Formula & System & Theory & Remark & ΔE$_f$ [H$_2$O(g)/H$_2$(g) reference] [eV] & Adsorption energy relative to that on the clean surface (positive = destabilized) [eV] \\
\hline
atomic O on O-precovered Rh(211) (7.5 O/nm²) & periodic surface cell of 1.07 square nanometres & RPBE//rev-vdW-DF2 & the same calculation in rev-vdW-DF2 missed its lab check on clean surfaces & 1.46 & 1.09 \\